Computed values

[optB88-vdW] W2TaAl3 (Cmmm) (remark: without LO-TO splitting): maximum zone-center phonon frequency (no LO-TO splitting) = 331 cm^-1
[GGA-PBEsol] PdCuGa2 (Fm-3m): D(E) averaged from about 0.2 eV below to about 0.2 eV above EF = 0.224 states/eV per atom, Fermi velocity averaged over the Fermi surface = 11.29 10⁵ m/s, single-crystal elastic constant C11 = 139.1 GPa, single-crystal elastic constant C12 = 139.0 GPa, single-crystal elastic constant C44 = 41.56 GPa, direction-averaged ωp = 7.507 eV
[DFT-LDA] BaCdAu2Ga (I-4m2): average volume per atom = 23.1 Å³/atom
[SevenNet-l3i5 (machine-learned potential)] YTiZr (P3m1): average volume per atom = 24.4 Å³/atom
[SCAN] Mo2AlRh (Cmmm): formation energy per atom = -0.23 eV/atom
[HISS] Nb3WCN2 (Imm2): D(E) averaged from about 0.2 eV below to about 0.2 eV above EF = 0.252 states/eV per atom
[GGA-PBEsol] BaLaRuO4 (I4mm) (remark: doubtful: the cell is unstable against strain in DFT): single-crystal elastic constant C11 = 119.4 GPa, single-crystal elastic constant C12 = 263.0 GPa, single-crystal elastic constant C13 = 88.80 GPa, single-crystal elastic constant C33 = 288.6 GPa, single-crystal elastic constant C44 = 54.88 GPa
[rev-vdW-DF2] BSe (Fm-3m): D(E) averaged from about 0.2 eV below to about 0.2 eV above EF = 0.267 states/eV per atom, Fermi velocity averaged over the Fermi surface = 14.35 10⁵ m/s, energy per atom referenced to the R-3m structure = 1045 meV/atom
[optB88-vdW] Cs2HfCl4Br2 (C2/m): average volume per atom = 32.0 Å³/atom
[r2SCAN meta-GGA] Pb2SiGe3 (Cm), at p = 6 GPa: minimum optical phonon frequency ω_min at the Γ point (imaginary modes negative) = 34.03 cm^-1
[HSE06 hybrid DFT] ScTl2InCl6 (R3): average volume per atom = 32.9 Å³/atom
[PET-OMat-S (machine-learned potential)] CuGa3Sb2Se2 (P-4m2): VRH shear modulus G = 26.30 GPa, polycrystalline Young's modulus (Hill) = 67.16 GPa, single-crystal elastic constant C11 = 95.22 GPa, single-crystal elastic constant C12 = 20.25 GPa, single-crystal elastic constant C13 = 38.30 GPa, single-crystal elastic constant C33 = 68.03 GPa